Compound & Symmetry & System & Method & Remark & Isotropic ⁶⁹Ga hyperfine coupling a [MHz] & Axial ⁶⁹Ga hyperfine coupling b (A∥ = a + 2b) [MHz] \\
\hline
β-Ga$_{2}$O$_{3}$ & - & Be on the Ga site complexed with C on the O site, charge 0, spin 1/2, on the Ga site with 4 O at a mean 1.84 Å and the O site with 3 Ga at a mean 1.87 Å, about C1 symmetry, nucleus: Ga with 4 O at 1.92 to 2.19 Å and 1 C at 1.99 Å, 1.99 Å from the atom with the most spin & r2SCAN on HSE06 geometries & this charge is never the stable one; the isotropic part lacks core polarization; in a test radical the isotropic part was over 25% off the all-electron value & -89.1 & 5.64 \\
wurtzite GaN & - & Li on the Ga site complexed with Si on the Ga site, charge 0, spin 1/2, about Cs symmetry, nucleus: Ga with 4 N at 1.95 Å, 4.37 Å from the atom with the most spin, mean of 2 alike & HSE06 & the isotropic part lacks core polarization & -6.84 & 0.81 \\
ZB GaAs & - & N on the As site complexed with O on the As site, charge 0, spin 1/2, about Cs symmetry, nucleus: Ga with 1 N at 2.07 Å and 2 As at 2.55 Å, with the most spin & PBEsol on HSE06 geometries & this charge is never the stable one; the isotropic part lacks core polarization & 1836 & 55.9 \\
rutile SnO$_{2}$ & - & F on the O site complexed with Ga on the Sn site, charge +1, spin 1/2, about Cs symmetry, nucleus: Ga with 5 O at 1.89 to 2.18 Å, part of the defect, 2.18 Å from the atom with the most spin & PBEsol on HSE06 geometries & the isotropic part lacks core polarization & -40.3 & -0.78 \\
zinc-blende GaP & F-43m & Cu on Ga's site, charge -1, spin 1/2, about C1 symmetry, nucleus: Ga with 4 P at 2.34 to 2.37 Å, 3.87 Å from the atom with the most spin & r2SCAN on HSE06 geometries & the isotropic part lacks core polarization; in a test radical the isotropic part was over 25% off the all-electron value & -28.5 & -0.93 \\
alpha-Al$_{2}$O$_{3}$ & - & Ca on the Al site complexed with Ga on the Al site, charge 0, spin 1/2, about C1 symmetry, nucleus: Ga with 5 O at 1.84 to 2.10 Å, part of the defect, 2.3 Å from the atom with the most spin & HSE06 & the isotropic part lacks core polarization & -71.5 & -2.33 \\
diamond-cubic Ge & - & substitutional Ga complexed with substitutional N, at the measured lattice, charge -1, spin 1/2, about C3v symmetry, nucleus: Ga with 1 N at 2.14 Å and 3 Ge at 2.48 Å, part of the defect, 3.4 Å from the atom with the most spin & HSE06 & the cell is far too small for this state; sensitive to the k-mesh; rough, as it's sensitive to the k-mesh; the isotropic part lacks core polarization & -17.4 & 6.03 \\
wurtzite AlN & P63mc & Ga on Al's site next to Ge on Al's site, charge 0, spin 1/2, about Cs symmetry, nucleus: Ga with 4 N at 1.93 to 1.98 Å, part of the defect, 3.21 Å from the atom with the most spin & DD-PBE0 on HSE06 geometries & this charge is never the stable one; rough, as it's sensitive to the k-mesh; the isotropic part lacks core polarization & 0.13 & 0.25 \\